Relaxed structures from a DFT study of Hf(NMe2)4 adsorbed on β-Si3N4(0001) with 6.0 Cl and 6.0 NH per nm²

They can include metastable forms and reference structures, such as a clean host or a free molecule. Learned potentials proposed many of the starting structures, and made any amorphous part.

A slab (C8Cl9H51HfN64Si45), relaxed in r2SCAN+rVV10 with the first 60 atoms held:
178
Lattice="13.1581 0 0 -6.5791 11.3953 0 0 0 33" pbc="T T F"
H 10.907 0.976 5
H 6.859 1.361 5
H 1.971 1.461 5
H 4.328 4.775 5
H 0.28 5.159 5
H 8.55 5.26 5
H -2.251 8.573 5
H 6.859 8.957 5
H 1.971 9.058 5
H 4.546 1.866 5.36
H -0.657 2.727 5.36
H 9.268 3.005 5.359
H -2.033 5.664 5.36
H 5.922 6.525 5.36
H 2.689 6.803 5.359
H 4.546 9.463 5.36
H -0.657 10.323 5.36
H -3.89 10.602 5.359
N 8.772 0 6.197
Si 10.487 0.212 6.197
Si 7.731 1.379 6.197
Si 1.52 2.207 6.197
N -0.203 2.392 6.197
N 4.609 2.426 6.197
N 8.752 2.779 6.197
N 2.193 3.798 6.197
Si 3.908 4.011 6.197
Si 1.152 5.177 6.197
Si 8.099 6.006 6.197
N -1.97 6.225 6.197
N 6.376 6.191 6.197
N 2.173 6.577 6.197
N -4.386 7.597 6.197
Si -2.672 7.809 6.197
Si 7.731 8.975 6.197
Si 1.52 9.804 6.197
N -0.203 9.989 6.197
N 4.609 10.023 6.197
N -4.406 10.375 6.197
N 4.386 0 7.649
N 10.985 1.02 7.649
N 1.97 1.372 7.649
N 6.782 1.406 7.649
Si 5.059 1.591 7.649
Si -1.152 2.42 7.649
Si 9.251 3.586 7.649
N -2.193 3.799 7.649
N 4.406 4.818 7.649
N 0.203 5.205 7.649
N 8.549 5.171 7.649
Si -1.52 5.389 7.649
Si 5.427 6.218 7.649
Si 2.672 7.384 7.649
N 4.386 7.597 7.649
N -2.173 8.617 7.649
N 1.97 8.969 7.649
N 6.782 9.003 7.649
Si 5.059 9.188 7.649
Si -1.152 10.017 7.649
Si -3.908 11.183 7.649
N 8.772 0 9.106
Si 10.489 0.206 9.1
Si 7.736 1.384 9.099
Si 1.512 2.209 9.098
N -0.216 2.388 9.099
N 4.618 2.419 9.098
N 8.755 2.79 9.098
N 2.193 3.798 9.105
Si 3.91 4.003 9.098
Si 1.157 5.182 9.098
Si 8.092 6.007 9.098
N -1.962 6.216 9.098
N 6.365 6.187 9.097
N 2.176 6.587 9.096
N -4.386 7.597 9.105
Si -2.669 7.802 9.098
Si 7.736 8.981 9.098
Si 1.512 9.806 9.097
N -0.214 9.986 9.097
N 4.618 10.016 9.098
N -4.403 10.387 9.097
N 1.981 8.979 10.548
N 4.386 0.001 10.646
N 10.968 1.023 10.554
N 1.981 1.383 10.55
N 6.787 1.389 10.552
Si 5.071 1.588 10.558
Si -1.161 2.411 10.561
Si 9.248 3.596 10.559
N -2.193 3.797 10.649
N 4.391 4.823 10.55
N 0.207 5.187 10.55
N 8.56 5.181 10.551
Si -1.51 5.385 10.559
Si 5.418 6.212 10.556
Si 2.672 7.395 10.553
N 4.387 7.598 10.643
N -2.188 8.621 10.551
N 6.787 8.989 10.551
Si 5.071 9.185 10.558
Si -1.161 10.011 10.556
Si -3.909 11.194 10.556
N -0.143 2.39 11.928
N 4.58 2.48 11.922
N 8.723 2.722 11.925
N 6.436 6.196 11.92
N -2.001 6.276 11.924
N 2.154 6.516 11.914
N -0.144 9.992 11.92
N 4.578 10.073 11.925
N -4.433 10.322 11.921
Si 10.465 0.217 11.998
Si 7.736 1.353 11.995
Si 1.536 2.222 11.992
Si 3.886 4.018 11.992
Si 1.16 5.155 11.99
Si 8.114 6.023 11.992
Si -2.692 7.816 11.993
Si 7.738 8.954 11.992
Si 1.534 9.814 11.99
N 2.193 3.796 12.06
N -4.385 7.598 12.057
N 2.192 11.39 12.068
H 4.58 1.952 12.786
H -0.6 2.659 12.791
H 9.182 2.985 12.789
H -2.006 5.747 12.788
H 5.979 6.457 12.785
H 2.611 6.78 12.777
H 4.576 9.543 12.788
H -0.6 10.252 12.785
H -3.97 10.581 12.783
Cl 10.957 1.091 13.806
Cl 2.054 1.345 13.793
Cl 6.724 1.355 13.801
Cl 4.388 4.896 13.797
Cl 0.159 5.168 13.796
Cl 8.616 5.154 13.795
Cl -2.191 8.694 13.798
Cl 2.028 8.912 13.781
Cl 6.733 8.957 13.8
H 10.94 3.736 15.09
H 4.425 9.875 15.441
H 2.25 11.178 15.58
H 8.603 3.234 16.037
H -0.165 1.024 16.077
C -1.875 3.789 16.138
H -0.83 3.469 16.157
H -1.9 4.854 16.422
C 4.437 9.881 16.542
H 1.22 1.935 16.693
C 2.362 11.081 16.669
H 1.181 0.164 16.825
C 0.566 1.074 16.898
H 3.97 8.941 16.874
H 5.481 9.869 16.865
N 10.475 2.978 17.014
C 9.092 3.406 17.01
H 1.819 10.175 16.98
H 8.43 0.54 17.127
N 3.753 11.032 17.077
H 9.002 4.481 17.234
H 8.516 2.868 17.769
Hf 11.045 1.284 18.027
N -0.098 1.183 18.18
H 1.513 2.085 19.208
H 1.449 0.32 19.331
C 0.828 1.227 19.286
N 10.146 1.349 19.845
H 2.554 10.914 19.87
H 10.98 3.264 20.104
H 0.287 1.311 20.23
C 9.255 0.41 20.488
C 10.323 2.558 20.625
H 8.26 0.848 20.662
H 9.368 3.074 20.805
H 9.641 0.092 21.468
H 10.776 2.35 21.606

A slab (C8Cl9H51HfN64Si45), relaxed in r2SCAN+rVV10 with the first 60 atoms held:
178
Lattice="13.1581 0 0 -6.5791 11.3953 0 0 0 33" pbc="T T F"
H 10.907 0.976 5
H 6.859 1.361 5
H 1.971 1.461 5
H 4.328 4.775 5
H 0.28 5.159 5
H 8.55 5.26 5
H -2.251 8.573 5
H 6.859 8.957 5
H 1.971 9.058 5
H 4.546 1.866 5.36
H -0.657 2.727 5.36
H 9.268 3.005 5.359
H -2.033 5.664 5.36
H 5.922 6.525 5.36
H 2.689 6.803 5.359
H 4.546 9.463 5.36
H -0.657 10.323 5.36
H -3.89 10.602 5.359
N 8.772 0 6.197
Si 10.487 0.212 6.197
Si 7.731 1.379 6.197
Si 1.52 2.207 6.197
N -0.203 2.392 6.197
N 4.609 2.426 6.197
N 8.752 2.779 6.197
N 2.193 3.798 6.197
Si 3.908 4.011 6.197
Si 1.152 5.177 6.197
Si 8.099 6.006 6.197
N -1.97 6.225 6.197
N 6.376 6.191 6.197
N 2.173 6.577 6.197
N -4.386 7.597 6.197
Si -2.672 7.809 6.197
Si 7.731 8.975 6.197
Si 1.52 9.804 6.197
N -0.203 9.989 6.197
N 4.609 10.023 6.197
N -4.406 10.375 6.197
N 4.386 0 7.649
N 10.985 1.02 7.649
N 1.97 1.372 7.649
N 6.782 1.406 7.649
Si 5.059 1.591 7.649
Si -1.152 2.42 7.649
Si 9.251 3.586 7.649
N -2.193 3.799 7.649
N 4.406 4.818 7.649
N 0.203 5.205 7.649
N 8.549 5.171 7.649
Si -1.52 5.389 7.649
Si 5.427 6.218 7.649
Si 2.672 7.384 7.649
N 4.386 7.597 7.649
N -2.173 8.617 7.649
N 1.97 8.969 7.649
N 6.782 9.003 7.649
Si 5.059 9.188 7.649
Si -1.152 10.017 7.649
Si -3.908 11.183 7.649
N 8.771 0 9.106
Si 10.488 0.205 9.098
Si 7.735 1.384 9.099
Si 1.512 2.209 9.098
N -0.215 2.389 9.097
N 4.618 2.418 9.099
N 8.754 2.79 9.097
N 2.193 3.798 9.105
Si 3.91 4.003 9.099
Si 1.157 5.182 9.098
Si 8.091 6.009 9.097
N -1.961 6.218 9.096
N 6.364 6.187 9.098
N 2.176 6.588 9.098
N -4.386 7.598 9.104
Si -2.669 7.803 9.098
Si 7.736 8.982 9.098
Si 1.512 9.806 9.098
N -0.214 9.986 9.098
N 4.617 10.015 9.098
N -4.403 10.387 9.098
N 0.207 5.188 10.55
N 8.562 5.183 10.548
N -2.188 8.623 10.55
N 4.386 0.001 10.648
N 10.967 1.025 10.55
N 1.98 1.383 10.551
N 6.787 1.392 10.553
Si 5.07 1.588 10.56
Si -1.163 2.414 10.554
Si 9.248 3.598 10.556
N -2.194 3.8 10.642
N 4.39 4.821 10.553
Si -1.509 5.385 10.554
Si 5.42 6.209 10.559
Si 2.67 7.395 10.558
N 4.386 7.596 10.649
N 1.981 8.98 10.551
N 6.786 8.988 10.551
Si 5.069 9.184 10.557
Si -1.16 10.011 10.559
Si -3.909 11.195 10.558
N -0.148 2.398 11.919
N 4.577 2.477 11.927
N 8.725 2.728 11.922
N 6.44 6.186 11.924
N -2.001 6.276 11.918
N 2.142 6.521 11.922
N -0.143 9.992 11.925
N 4.577 10.076 11.921
N -4.434 10.324 11.924
Si 10.465 0.22 11.993
Si 7.736 1.361 11.996
Si 1.53 2.222 11.992
Si 3.884 4.015 11.995
Si 1.155 5.153 11.992
Si 8.12 6.024 11.988
Si -2.692 7.815 11.99
Si 7.737 8.956 11.992
Si 1.536 9.821 11.991
N 8.771 0.002 12.063
N 2.191 3.796 12.06
N -4.386 7.6 12.053
H 4.57 1.946 12.79
H -0.605 2.658 12.783
H 9.179 2.996 12.787
H -2 5.75 12.782
H 5.985 6.456 12.787
H 2.603 6.781 12.784
H 4.579 9.549 12.786
H -0.599 10.261 12.789
H -3.973 10.584 12.787
Cl 10.97 1.091 13.8
Cl 2.017 1.345 13.795
Cl 6.736 1.374 13.806
Cl 4.383 4.894 13.801
Cl 0.143 5.15 13.797
Cl 8.653 5.16 13.787
Cl -2.188 8.678 13.796
Cl 2.053 8.941 13.791
Cl 6.726 8.947 13.797
H 4.405 0.078 15.064
H 8.978 2.733 15.512
H 6.728 3.9 15.551
H 3.569 2.295 16.109
H -1.178 10.427 16.087
C -2.016 11.129 16.101
H 1.29 11.129 16.064
H -2.918 10.563 16.385
C 8.936 2.749 16.612
C 6.807 3.857 16.646
H 1.211 9.463 16.652
H 2.701 10.412 16.841
H 9.461 3.658 16.944
C 1.602 10.466 16.883
N 4.822 0.826 17.005
H 9.497 1.886 16.978
H 5.786 3.822 17.045
H 7.254 4.805 16.984
C 3.711 1.755 17.058
N 7.577 2.715 17.097
H 2.764 1.239 17.282
H 3.867 2.5 17.845
Hf 6.559 1.221 18.026
N 1.128 10.955 18.161
H 1.155 9.09 19.154
C 1.535 10.117 19.263
H 2.63 10.051 19.34
N 6.016 1.918 19.852
H 6.958 3.784 19.902
H 4.9 0.148 20.082
H 1.158 10.519 20.205
C 6.289 3.174 20.511
C 5.113 1.081 20.617
H 5.366 3.748 20.688
H 4.148 1.578 20.799
H 6.766 3.024 21.491
H 5.535 0.811 21.596

A slab (C8Cl9H51HfN64Si45), relaxed in r2SCAN+rVV10 with the first 60 atoms held:
178
Lattice="13.1581 0 0 -6.5791 11.3953 0 0 0 33" pbc="T T F"
H 10.907 0.976 5
H 6.859 1.361 5
H 1.971 1.461 5
H 4.328 4.775 5
H 0.28 5.159 5
H 8.55 5.26 5
H -2.251 8.573 5
H 6.859 8.957 5
H 1.971 9.058 5
H 4.546 1.866 5.36
H -0.657 2.727 5.36
H 9.268 3.005 5.359
H -2.033 5.664 5.36
H 5.922 6.525 5.36
H 2.689 6.803 5.359
H 4.546 9.463 5.36
H -0.657 10.323 5.36
H -3.89 10.602 5.359
N 8.772 0 6.197
Si 10.487 0.212 6.197
Si 7.731 1.379 6.197
Si 1.52 2.207 6.197
N -0.203 2.392 6.197
N 4.609 2.426 6.197
N 8.752 2.779 6.197
N 2.193 3.798 6.197
Si 3.908 4.011 6.197
Si 1.152 5.177 6.197
Si 8.099 6.006 6.197
N -1.97 6.225 6.197
N 6.376 6.191 6.197
N 2.173 6.577 6.197
N -4.386 7.597 6.197
Si -2.672 7.809 6.197
Si 7.731 8.975 6.197
Si 1.52 9.804 6.197
N -0.203 9.989 6.197
N 4.609 10.023 6.197
N -4.406 10.375 6.197
N 4.386 0 7.649
N 10.985 1.02 7.649
N 1.97 1.372 7.649
N 6.782 1.406 7.649
Si 5.059 1.591 7.649
Si -1.152 2.42 7.649
Si 9.251 3.586 7.649
N -2.193 3.799 7.649
N 4.406 4.818 7.649
N 0.203 5.205 7.649
N 8.549 5.171 7.649
Si -1.52 5.389 7.649
Si 5.427 6.218 7.649
Si 2.672 7.384 7.649
N 4.386 7.597 7.649
N -2.173 8.617 7.649
N 1.97 8.969 7.649
N 6.782 9.003 7.649
Si 5.059 9.188 7.649
Si -1.152 10.017 7.649
Si -3.908 11.183 7.649
N 8.773 -0.001 9.104
Si 10.489 0.205 9.098
Si 7.737 1.383 9.097
Si 1.513 2.21 9.098
N -0.214 2.39 9.098
N 4.617 2.419 9.097
N 8.755 2.79 9.098
N 2.193 3.799 9.106
Si 3.91 4.004 9.1
Si 1.157 5.183 9.098
Si 8.091 6.008 9.099
N -1.962 6.217 9.098
N 6.364 6.186 9.099
N 2.177 6.588 9.099
N -4.387 7.597 9.105
Si -2.67 7.802 9.098
Si 7.736 8.981 9.098
Si 1.513 9.805 9.098
N -0.214 9.984 9.097
N 4.618 10.015 9.098
N -4.404 10.387 9.097
N 6.786 1.389 10.547
N 4.387 0 10.641
N 10.97 1.024 10.551
N 1.982 1.384 10.55
Si 5.07 1.586 10.555
Si -1.161 2.414 10.557
Si 9.247 3.597 10.558
N -2.194 3.799 10.648
N 4.391 4.821 10.555
N 0.208 5.19 10.551
N 8.559 5.183 10.553
Si -1.51 5.386 10.558
Si 5.419 6.21 10.561
Si 2.67 7.394 10.559
N 4.387 7.596 10.649
N -2.191 8.622 10.55
N 1.981 8.978 10.551
N 6.787 8.988 10.551
Si 5.07 9.183 10.558
Si -1.162 10.009 10.554
Si -3.908 11.195 10.554
N -0.142 2.395 11.921
N 4.576 2.471 11.921
N 8.72 2.724 11.921
N 6.435 6.193 11.929
N -2.004 6.279 11.921
N 2.147 6.521 11.926
N -0.144 9.991 11.918
N 4.576 10.073 11.923
N -4.428 10.322 11.918
Si 10.466 0.218 11.992
Si 7.737 1.352 11.987
Si 1.536 2.222 11.993
Si 3.89 4.013 11.999
Si 1.159 5.153 11.992
Si 8.114 6.022 11.995
Si -2.695 7.818 11.993
Si 7.737 8.959 11.993
Si 1.533 9.819 11.991
N 2.195 3.798 12.065
N 8.77 7.598 12.064
N 2.195 11.393 12.054
H 4.583 1.945 12.786
H -0.6 2.656 12.785
H 9.18 2.983 12.785
H -2.01 5.749 12.784
H 5.979 6.463 12.791
H 2.607 6.783 12.79
H 4.571 9.544 12.787
H -0.601 10.253 12.783
H -3.975 10.589 12.783
Cl 10.965 1.097 13.797
Cl 2.033 1.346 13.799
Cl 6.724 1.333 13.788
Cl 4.409 4.861 13.812
Cl 0.135 5.147 13.789
Cl 8.629 5.142 13.797
Cl -2.191 8.695 13.797
Cl 2.027 8.95 13.797
Cl 6.731 8.981 13.794
H 4.251 7.496 15.078
H 4.503 2.149 15.484
H 6.552 6.593 15.541
H 2.441 4.766 16.037
H 6.826 3.14 16.051
C 4.103 7.564 16.169
H 3.039 7.415 16.37
H 4.359 8.597 16.455
C 4.311 2.179 16.568
H 1.047 5.682 16.617
C 6.313 6.764 16.601
H 3.235 2.313 16.708
H 1.075 3.912 16.759
C 1.692 4.819 16.841
N 4.901 6.596 16.878
H 6.658 7.779 16.853
H 4.581 1.191 16.972
C 6.48 3.056 17.091
N 5.047 3.238 17.217
H 6.916 6.064 17.189
H 6.79 2.067 17.463
H 7.02 3.802 17.683
Hf 4.341 4.984 18.005
N 2.326 4.941 18.139
H 0.702 5.891 19.098
C 1.372 5.026 19.218
H 0.736 4.13 19.268
N 5.207 5.207 19.833
H 5.115 7.305 19.815
H 5.526 3.155 20.146
H 1.89 5.128 20.172
C 5.48 6.492 20.446
C 5.71 4.113 20.639
H 6.558 6.645 20.605
H 6.793 4.201 20.813
H 4.994 6.582 21.429
H 5.227 4.082 21.627

A slab (C8Cl9H51HfN64Si45), relaxed in r2SCAN+rVV10 with the first 60 atoms held:
178
Lattice="13.1581 0 0 -6.5791 11.3953 0 0 0 33" pbc="T T F"
H 10.907 0.976 5
H 6.859 1.361 5
H 1.971 1.461 5
H 4.328 4.775 5
H 0.28 5.159 5
H 8.55 5.26 5
H -2.251 8.573 5
H 6.859 8.957 5
H 1.971 9.058 5
H 4.546 1.866 5.36
H -0.657 2.727 5.36
H 9.268 3.005 5.359
H -2.033 5.664 5.36
H 5.922 6.525 5.36
H 2.689 6.803 5.359
H 4.546 9.463 5.36
H -0.657 10.323 5.36
H -3.89 10.602 5.359
N 8.772 0 6.197
Si 10.487 0.212 6.197
Si 7.731 1.379 6.197
Si 1.52 2.207 6.197
N -0.203 2.392 6.197
N 4.609 2.426 6.197
N 8.752 2.779 6.197
N 2.193 3.798 6.197
Si 3.908 4.011 6.197
Si 1.152 5.177 6.197
Si 8.099 6.006 6.197
N -1.97 6.225 6.197
N 6.376 6.191 6.197
N 2.173 6.577 6.197
N -4.386 7.597 6.197
Si -2.672 7.809 6.197
Si 7.731 8.975 6.197
Si 1.52 9.804 6.197
N -0.203 9.989 6.197
N 4.609 10.023 6.197
N -4.406 10.375 6.197
N 4.386 0 7.649
N 10.985 1.02 7.649
N 1.97 1.372 7.649
N 6.782 1.406 7.649
Si 5.059 1.591 7.649
Si -1.152 2.42 7.649
Si 9.251 3.586 7.649
N -2.193 3.799 7.649
N 4.406 4.818 7.649
N 0.203 5.205 7.649
N 8.549 5.171 7.649
Si -1.52 5.389 7.649
Si 5.427 6.218 7.649
Si 2.672 7.384 7.649
N 4.386 7.597 7.649
N -2.173 8.617 7.649
N 1.97 8.969 7.649
N 6.782 9.003 7.649
Si 5.059 9.188 7.649
Si -1.152 10.017 7.649
Si -3.908 11.183 7.649
N 8.772 0 9.104
Si 10.488 0.205 9.097
Si 7.735 1.384 9.099
Si 1.513 2.209 9.099
N -0.214 2.389 9.097
N 4.618 2.418 9.1
N 8.754 2.79 9.097
N 2.193 3.798 9.105
Si 3.91 4.003 9.098
Si 1.157 5.182 9.098
Si 8.092 6.008 9.098
N -1.962 6.217 9.097
N 6.365 6.187 9.097
N 2.176 6.588 9.097
N -4.386 7.597 9.105
Si -2.669 7.803 9.098
Si 7.736 8.981 9.099
Si 1.512 9.806 9.098
N -0.215 9.986 9.099
N 4.618 10.015 9.098
N -4.403 10.387 9.099
N 10.969 1.025 10.549
N 0.206 5.187 10.55
N 1.982 8.98 10.549
N 1.982 1.384 10.552
N 6.787 1.39 10.552
Si 5.071 1.589 10.562
Si -1.162 2.414 10.554
Si 9.247 3.597 10.557
N 10.963 3.798 10.643
N 4.39 4.823 10.55
N 8.561 5.182 10.55
Si -1.51 5.384 10.555
Si 5.419 6.211 10.557
Si 2.669 7.395 10.556
N 4.386 7.597 10.647
N -2.188 8.621 10.551
N 6.787 8.988 10.552
Si 5.07 9.184 10.557
Si -1.16 10.01 10.56
Si -3.909 11.194 10.56
N 4.387 0.001 10.651
N -0.146 2.398 11.919
N 4.582 2.482 11.929
N 8.723 2.726 11.923
N 6.438 6.193 11.921
N -2.004 6.273 11.919
N 2.14 6.524 11.92
N -0.141 9.988 11.925
N 4.581 10.076 11.922
N -4.434 10.323 11.925
Si 10.466 0.219 11.99
Si 7.736 1.356 11.995
Si 1.532 2.224 11.993
Si 3.885 4.02 11.993
Si 1.155 5.154 11.992
Si 8.116 6.022 11.992
Si -2.692 7.812 11.992
Si 7.737 8.954 11.994
Si 1.538 9.82 11.99
N 8.774 -0.001 12.057
N 2.193 3.799 12.06
N -4.386 7.598 12.059
H 4.58 1.953 12.793
H -0.603 2.659 12.783
H 9.175 2.994 12.788
H -2.001 5.746 12.784
H 5.982 6.463 12.783
H 2.602 6.783 12.783
H 4.581 9.55 12.786
H -0.595 10.262 12.788
H -3.975 10.585 12.789
Cl 10.97 1.096 13.794
Cl 6.74 1.34 13.803
Cl 2.022 1.353 13.799
Cl 4.381 4.92 13.789
Cl 0.144 5.152 13.797
Cl 8.623 5.151 13.797
Cl -2.184 8.675 13.797
Cl 2.059 8.941 13.791
Cl 6.725 8.948 13.799
H 4.448 0.067 14.976
H 4.538 2.555 15.514
H 8.96 2.695 15.561
C -2.133 11.299 16.067
H 7.453 3.252 16.294
H -1.664 10.33 16.257
H 1.046 10.332 16.251
H -3.19 11.225 16.371
C 8.461 2.892 16.522
C 4.511 2.242 16.569
H 10.276 0.933 16.687
H 0.334 8.78 16.707
N 5.138 0.954 16.77
H 3.454 2.236 16.877
H 9.009 3.713 17.011
H 2.014 9.16 17.148
C 1.002 9.584 17.056
H 5.017 3.019 17.153
N 8.418 1.709 17.351
C 9.748 1.197 17.616
Hf 6.744 0.759 18.024
H 10.368 1.936 18.145
H 9.699 0.298 18.238
N 0.544 10.185 18.293
H -0.196 8.416 19.179
C 0.489 9.251 19.39
H 1.476 8.813 19.602
H 4.421 0.564 19.723
N 6.248 1.607 19.8
H 7.925 2.805 20.16
H 0.142 9.752 20.294
C 4.951 1.279 20.361
H 4.311 2.169 20.461
C 6.96 2.568 20.611
H 6.394 3.506 20.719
H 5.042 0.827 21.36
H 7.143 2.186 21.627
